Within r2SCAN-D4//ωB97X-D3(BJ), the gas-phase dissociative ionization e⁻ + AsCl2(OEt) → AsCl2 + OEt⁺ (rearranged) + 2 e⁻ (remark: not checked against measurements) is found to have a thermochemical reaction threshold ΔE(0 K) of 9.41 eV.

Within PBEsol ΔSCF on r2SCAN+rVV10 geometries, a C atom (in CH3; bonded to 3 H, and to Al of the surface) of reacted SiMe3(NMe2) (split into C4H12NSi (on Al and N) and CH3 (on Al)) on bare, unpassivated (10-10) AlN (coverage 1.08 per nm²) (remark: not checked against measurements; other products may be lower) is found to have a shift in carbon 1s binding energy from its value for C bonded to 3 H and one Si in N,N-dimethyltrimethylsilylamine vapour of -1.64 eV.

wurtzite AlN with Y on 16.7% of the cation sites ((0001) film at 0% biaxial strain, one quasi-random Al40Y8N48 cell) was studied in r2SCAN+rVV10, where its ECN of Al equals 4.0, its mean bond length of aluminum atoms equals 1.907 Å, its ECN of Y equals 4.0, its mean bond length of yttrium atoms equals 2.208 Å, its ECN of N equals 3.7 and its mean bond length of nitrogen atoms equals 1.924 Å.

Ge_Sc in ordered Sc0.125Al0.875N [Cm] (an ordered alloy) was studied in r2SCAN, where its number of unpaired spins in charge state +1 equals 0.0, its number of unpaired spins in charge state 0 equals 1 and its number of unpaired spins in charge state -1 equals 0.0.

An In atom (neighbours O at 2.07, 2.09, 2.10 and 2.18 Å; nearest metal Zn at 3.00 Å; 2.02 Å from the defect) at an O vacancy (charge +1; the missing O was bonded to 1 In, 1 Ga and 1 Zn; nearest metals Ga at 1.6 Å, In at 2.0 Å, Zn at 2.4 Å, Zn at 3.2 Å and Zn at 3.3 Å) in In-Ga-Zn oxide (amorphous, 1:1:2 metal atomic ratio) was studied in LAK on r2SCAN geometries (remark: not checked against measurements; a learned potential made the glass; the isotropic part lacks core polarization; this form is never the stable one in HSE06), where its Fermi contact term for ¹¹⁵In equals 570 MHz, its weakest principal hyperfine coupling to the indium-115 nucleus equals 538 MHz, its intermediate-magnitude principal value of the ¹¹⁵In hyperfine tensor equals 543 MHz and its A_max(¹¹⁵In) (hyperfine principal value of largest magnitude) equals 628 MHz.

Within PBEsol ΔSCF on r2SCAN+rVV10 geometries, an N atom (bonded to 2 C and Sn; one of 2 alike) of intact adsorbed Sn(NMe2)4 on uncovered (0001) face of ruthenium (coverage 0.99 per nm²) (remark: its lab check passed, but had no case like this; partly dissociated, with a bond stretched by over 18%; at best metastable, as a reacted form is lower) is found to have a N 1s binding energy (referenced to the Fermi level, calibrated to one measured line) of 397.44 eV.

thermal ALD of CoSi2 on Si-terminated CoSi2(111) using Co2(CO)8 and then SiH2I2 (doses: 10 Pa for 2 s then 100 Pa for 10 s, with 5 s purges) was studied in a mean-field microkinetic model on optB88-vdW//rev-vdW-DF2 (worse than guessing on published processes) (remark: this model missed its lab check; growth from the precursor alone may be false; the model has no sink for the precursor's carbon, so any that stays limits growth; self-limited growth, with solid SiC favoured), where its net Co gain per ALD cycle at a substrate temperature of 300 °C equals 0.56 atoms/nm² and its net Si gain per ALD cycle at a substrate temperature of 300 °C equals 1.1 atoms/nm².

N on O's site in bixbyite In2O3 [Ia-3] (charge 0, spin 1/2, about C1 symmetry, nucleus: In with 1 N at 2.13 Å and 5 O at 2.17 to 2.25 Å, 2.13 Å from the atom with the most spin) was studied in HSE06 (remark: the isotropic part lacks core polarization), where its ¹¹⁵In hyperfine A-tensor eigenvalue with the smallest absolute value equals -192 MHz, its intermediate-magnitude principal value of the ¹¹⁵In hyperfine tensor equals -193 MHz and its largest-magnitude principal component of the indium-115 hyperfine interaction equals -198 MHz.

An O atom (bonded to 2 In and 1 Ga; to 3 In and 1 Ga without the defect; 3.29 Å from the defect) at an O vacancy holding one H (charge +1; as H on metal; the missing O was bonded to 2 In, 1 Ga and 1 Zn; nearest metals Zn at 2.1 Å, Ga at 2.2 Å, In at 2.6 Å, In at 2.7 Å and Ga at 3.3 Å) in reduced-density amorphous InGaZnO4 (ρ = 4.75 g cm⁻³) was studied in r2SCAN (remark: not checked against measurements; a learned potential made the glass; without the cell's charged background, about 0.2 eV higher per unit of positive charge; with the core hole its sign may differ), where its initial-state ΔBE(O 1s) vs. the O mean in the defect-free film equals -0.18 eV and its O 1s binding energy shift without final-state effects, relative to the same atom in the absence of the defect equals 0.07 eV.

SiMe3F adsorbed on bare NiAl(110) (coverage 1.08 per nm², intact) was studied in r2SCAN+rVV10, where its E_def(surface) equals 0.04 eV, its adsorbate distortion energy equals 0.07 eV, its interaction energy (E_int) of the distorted fragments, adsorbate and surface equals -0.59 eV and its nonlocal dispersion contribution to the adsorption energy equals -0.31 eV.

Within r2SCAN, an O atom (bonded to 1 Ga and 2 Zn; 2.60 Å from the defect) at an O vacancy holding two H (charge +2; as one H on metal and a hydroxyl; the missing O was bonded to 4 Zn; nearest metals Zn at 2.1 Å, Zn at 2.2 Å, Zn at 2.3 Å, Zn at 2.8 Å and Zn at 3.7 Å) in amorphous oxide of Ga and Zn in the atomic ratio 1:5 (remark: such values missed their lab check; a learned potential made the glass) is found to have a ¹⁷O quadrupolar coupling constant C_Q of 4.33 MHz and a quadrupole asymmetry parameter η of 0.47.

A surface O atom (bonded to 5 Al; 2.1 Å below the adsorbate-free surface's top heavy atom; one of 3 alike) beside the adsorbed product of the step SiMe3Cl → SiMe3* + Cl* on pristine (0001) facet of α-phase Al2O3 (coverage 0.73 per nm²) was studied in HSE06 ΔSCF on r2SCAN+rVV10 geometries (remark: its lab check passed, but had no case like this; the product may have lower forms), where its O 1s BE (vs. E_vac of the adsorbate-free surface, one-point calibration to experiment) equals 535.75 eV and its O 1s CLS relative to the substrate component equals 0.52 eV.

The reaction B-O + HF → B-F + H-O of one molecule with one B-O bond in BSG (Si30B8O72, B:Si = 4:15) (at one 1.37 Å bond picked for a low transition state, with the attacked B bonded to 3 O, and the leaving O to 1 B and 1 Si at an angle of 124° to the bond) was studied in rev-vdW-DF2 on r2SCAN+rVV10 geometries (remark: barely checked against measurements; the glass is a bond-switching model; probably about 0.2 eV too low, to judge by coupled cluster on molecules), where its energy of the activated complex relative to the free gas and the bare glass equals 0.34 eV and its energy barrier relative to the most stable pre-reaction complex at the bond equals 0.82 eV.

The reaction [C6H5N]H* + Ru(EtCp)2 → [C6H5N]Ru(EtCp)* + EtCpH (Ru(EtCp)2 = bis(ethylcyclopentadienyl)ruthenium) at a full inhibitor layer of aniline (bound by aniline + OH* → C6H6N* + H2O; 2.3 per nm²), less one molecule per cell, on hydroxylated ZrO2(-111) in the monoclinic phase, with 4.5 bridging OH/nm² (1.33 nm² cell, gas at 10 Pa) was studied in transition-state theory on ωB97M-V//r2SCAN+rVV10 (remark: not checked against measurements; with estimated vibrations), where its log10(r_net / s⁻¹) per site at 150 °C, competing reactions neglected equals -28.1, its log10(r_net / s⁻¹) per site at 250 °C, competing reactions neglected equals -22.3 and its log10(r_net / s⁻¹) per site at 350 °C, competing reactions neglected equals -19.0.

Within scalar-relativistic CCSD(T), an isolated neutral F–Bi atom pair (lowest electronic state found, head-on collision, by centre-of-mass energy) (remark: not checked against measurements) is found to have an internuclear separation at closest approach for E = 300 eV of 0.751 Å, an internuclear separation at closest approach for E = 1000 eV of 0.527 Å and an internuclear separation at closest approach for E = 3000 eV of 0.3575 Å.

tetragonal (P42/nmc) HfO2:Gd,F with Gd at a cation-site fraction of 6.25% and F at an anion-site fraction of 3.12% (stress-free, one quasi-random Hf30Gd2O62F2 cell) was studied in r2SCAN (remark: the same calculation in r2SCAN+rVV10 missed its lab check; the tetragonal cell is distorted, and is tetragonal only on average), where its average low-frequency dielectric constant at constant strain equals 44.8, its smallest principal static relative permittivity, strain-clamped equals 19.0, its second-largest principal static permittivity at constant strain equals 47.5 and its maximum principal value of the clamped static dielectric tensor (constant strain) equals 67.9.